Formula & Space group & System & Theory & Density of states within about 0.4 eV of the Fermi level [states/eV per atom] \\
\hline
σ-Ta2Al & P42/mnm & +2.4% biaxial strain in the (001) plane & r2SCAN-L & 0.647 \\